Calculated properties

## Cs2Cd2BiSb in Pmm2
r2SCAN+rVV10 results
magnetic moment per atom: 0.00 μB per atom

## As2 Ge1 Te2 in C2/m
r2SCAN+rVV10 results
magnetic moment per atom: 0.00 μB per atom

## LiLaI2 in P-3m1
r2SCAN+rVV10 results
magnetic moment per atom: 0.00 μB per atom

## Ge1 Pt1 Sr1 in I41md
r2SCAN results
magnetic moment per atom: 0.00 μB per atom

## S1 Se1 Ta1 in P3m1
LDA results
magnetic moment per atom: 0.00 μB per atom

## Li3PtH4 in P-3m1
r2SCAN results
magnetic moment per atom: 0.00 μB per atom

## Al2 Si1 Sr1 Zn1 in I4mm
r2SCAN results
magnetic moment per atom: 0.00 μB per atom

## zinc germanate (Zn2GeO4) in Pbam
r2SCAN results
magnetic moment per atom: 0.00 μB per atom

## YScAu in Pnma
r2SCAN results
magnetic moment per atom: 0.00 μB per atom

## cesium hexafluorozirconate (Cs2ZrF6) in Fm-3m
PBEsol results
magnetic moment per atom: 0.00 μB per atom

## H4 Hf1 Nb2 in I41/a
r2SCAN results
magnetic moment per atom: 0.00 μB per atom

## La3 Sb2 Y1 in P-4m2
PBEsol results
magnetic moment per atom: 0.00 μB per atom

## Li1 Pd2 Ti1 in Fm-3m
r2SCAN results
magnetic moment per atom: 0.00 μB per atom

## CsCaLuF6 in F-43m
r2SCAN+rVV10 results
magnetic moment per atom: 0.00 μB per atom

## Na2 O6 Ta1 W1 in P4/mmm
r2SCAN+rVV10 results
remark: the magnetic order is undecided
magnetic moment per atom: 0.00 μB per atom

## thallium magnesium chloride (TlMgCl3) in Pm-3m
r2SCAN+rVV10 results
magnetic moment per atom: 0.00 μB per atom

## Pt2BeGa2Si in P-4m2
r2SCAN results
magnetic moment per atom: 0.00 μB per atom

## As1 I1 K3 in P63/mmc
r2SCAN+rVV10 results
magnetic moment per atom: 0.00 μB per atom

## Y3Pd2Pt4In3 in C2/m
PBEsol results
magnetic moment per atom: 0.00 μB per atom

## Cd1 Cs1 Sb1 in P4/nmm
r2SCAN+rVV10 results
magnetic moment per atom: 0.00 μB per atom

## bismuth chloride (BiCl3) in P63
r2SCAN+D4 results
magnetic moment per atom: 0.00 μB per atom

## zinc acetylide (ZnC2) in P-3m1
LDA results
magnetic moment per atom: 0.00 μB per atom

## Ru3OsSi4 in Im-3m
r2SCAN results
magnetic moment per atom: 0.00 μB per atom

## cubic Cs3Sb in Fm-3m
r2SCAN+rVV10 results
magnetic moment per atom: 0.00 μB per atom